| Compound | Symmetry | Case | Method | Remark | Result |
|---|---|---|---|---|---|
| rock-salt ZnO | - | Zr on the Zn site, 1/27 substitution | optB88-vdW | doubtful: it includes the strain energy of another functional's geometry | substitutional energy -2.65 eV |
| orthorhombic Pd5Ag3 | Imm2, orthorhombic | - | mBEEF | doubtful: it includes the strain energy of another functional's geometry | ΔH_mix from the P63/mmc end members Ag and Pd -37.22 meV per atom |
| monoclinic Ge7Si4C | Cm, monoclinic | neutral Ge vacancy (site 4 of 7), 36-atom supercell, elemental reference states | DFT-PBEsol | - | E_f 2.78 eV |
| rhombohedral Cd3Mg2STe4 | R3m, rhombohedral | - | DFT-PBEsol | - | hole effective mass (harmonic mean over directions) 0.259 m₀; shear modulus (VRH average) 13.61 GPa; aggregate Young's modulus Y (VRH) 36.77 GPa; elastic stiffness c11 63.35 GPa; elastic stiffness c12 31.83 GPa |
| double perovskite NiMnSc2O6(010) surface | - | 5.3-Å-thick slab | HISS | not the ground state | IP 7.55 eV |
| tetragonal FeKFCl2 | P4/mmm, tetragonal | S on the F site, 1/6 substitution | DFT (r2SCAN) | - | cell parameter a 5.052 Å; cell parameter along the c axis 4.035 Å; average distance from the dopant site to its 2 nearest neighbors 2.146 Å; relative change in volume per atom 2.556 % |
| orthorhombic CuYSrS3 | Cmcm, orthorhombic | P on the S site (5-fold site), 1/18 substitution | PET-MAD-S 1.6+D3(BJ) (machine-learned potential) | - | substitutional energy 2.67 eV |
| cubic Al2CoFe(110) surface | Fm-3m, cubic | 4.0-Å-thick slab | PBEsol+DMFT | - | calculated band-gap energy 0.00 eV |